{"formula": "monoclinic Mg2Rh3Ir3B4", "sg": "Pm", "xc": "r²SCAN", "density of states at the Fermi level with spin-orbit coupling [per eV per atom]": 0.18, "cohesive energy per atom with spin-orbit coupling (SOC) [eV atom⁻¹]": 5.74}
{"formula": "YPtSn2", "sg": "Cmcm", "xc": "r²SCAN", "average volume per atom [A^3/atom]": 23.7}
{"formula": "tetragonal La3Au2In", "sg": "P4/mmm", "xc": "r²SCAN", "average volume per atom [A^3/atom]": 28.1}
{"formula": "monoclinic Ca3Pd2P4", "sg": "C2/m", "xc": "r²SCAN", "volume-specific absorption cross-section σ_abs/V of a small sphere in H₂O (400–700 nm) [μm²/μm³]": 13, "volume-specific absorption cross-section σ_abs/V of a small sphere in H₂O (700–1350 nm) [μm²/μm³]": 6.8}
{"formula": "monoclinic Sr3Rh2Ga4", "sg": "C2/m", "xc": "r²SCAN", "electronic density of states at the Fermi level N(EF) [per eV per atom]": 0.56}
{"formula": "triclinic C2H20CuLi2N6O22P6", "sg": "P-1", "xc": "r2SCAN+rVV10", "enthalpy of formation [eV atom⁻¹]": -1.39}
{"formula": "orthorhombic Ba2Zn2In", "sg": "Immm", "xc": "r²SCAN", "volume-specific absorption cross-section σ_abs/V of a small sphere in H₂O (400–700 nm) [μm²/μm³]": 22, "volume-specific absorption cross-section σ_abs/V of a small sphere in H₂O (700–1350 nm) [μm²/μm³]": 5.3}
{"formula": "cubic Cs2Po", "sg": "Fm-3m", "xc": "r2SCAN+rVV10", "average net Bader charge per Cs atom [e]": 0.72, "average net Bader charge per Po atom [e]": -1.44}